DFT results

With r2SCAN meta-GGA, we obtain for CrAlO3 (R-3, rhombohedral) a volume per atom of 9.1 Å3/atom.

Calculations on TaBiCaSrO6 (P21, monoclinic) with r2SCAN meta-GGA yield an ε_STH − ε_VBM of 1.32 eV and an EST(h⁺) of 0.47 eV.

Calculations on the (0001) surface of Pt3Co (R-3m, rhombohedral) with r2SCAN meta-GGA yield a γ_surf of 1.24 J/m2.

With r2SCAN meta-GGA, we obtain for CoHoC (P42/mmc, tetragonal) a volume per atom of 14.9 Å3/atom.

Calculations on the (10-1) surface of Ga2MgTe4 (Pc, monoclinic) with r2SCAN meta-GGA yield a γ_surf of 0.37 J/m2.

Calculations on breithauptite (nickel antimonide) (P63/mmc, hexagonal) (slab: large) with RPBE yield a DFT (RPBE) adsorption energy for C* of 3.16 eV, a *CH3 adsorption energy ΔE from RPBE of 1.03 eV and an E_ads(C) − E_ads(CH3) (RPBE) of 2.13 eV.

Calculations on Mo3NaSe3 (P63/mmc, hexagonal) with r2SCAN+rVV10 yield a bulk modulus B of 44 GPa.

With r2SCAN meta-GGA, we obtain for V9Cu15O32 (C2/m, monoclinic) a G of 36 GPa and a Young's modulus E of 96 GPa.

Calculations on RuLa2N3 (Immm, orthorhombic) with r2SCAN meta-GGA yield a volumetric mass density of 7.50 g cm⁻³, a cohesion energy of 5.86 eV atom⁻¹ and an electronic density of states at the Fermi level N(EF) of 0.03 per eV per atom.

Calculations on ZnCuLiSiS4 (I-4, tetragonal) with r2SCAN meta-GGA yield a volume per atom of 18.4 Å3/atom.

With r2SCAN+rVV10, we obtain for the (01-12) surface of Mg2BaN2 (P-3m1, trigonal) a γ_surf of 0.83 J/m2.

Calculations on the (112) surface of MgPt3 (I4/mmm) with r2SCAN+rVV10 yield a work function Φ of 4.76 eV.

Calculations on MgSO4 (magnesium sulfate) (R-3c, rhombohedral) with NEVPT2 yield a Ni²⁺ ³T_2 absorption band energy of 0.87 eV, an E(³T_1(F)) of Ni²⁺ of 1.49 eV and an energy of the ³T_1(³P) absorption band of Ni²⁺ of 3.15 eV.

With RPBE, we obtain for the (101) surface of GaIr2As (Pmn21, orthorhombic) a DFT (RPBE) adsorption energy for C* of 2.58 eV.

With r2SCAN meta-GGA, we obtain for Al2Ru3Sc (P-3m1, trigonal) a bulk modulus B of 189 GPa.

Calculations on BiRu4Zr3 (Im-3m, cubic) with r2SCAN+rVV10 yield an E_form of -0.44 eV atom⁻¹.